DFT results

DFT-r2SCAN predicts that CaAgCoAs<sub>2</sub> in I-4m2, #119 (under biaxial strain of -1% in the (001) plane) has an average DOS within approximately ±0.4 eV of the Fermi level of 0.466 states/eV per atom and a largest on-site spin moment of 1.756 μB.
DFT-PBEsol predicts that In<sub>3</sub>Cu<sub>5</sub>O<sub>4</sub> in C2/m, #12 has an enthalpy of formation of -0.42 eV atom⁻¹.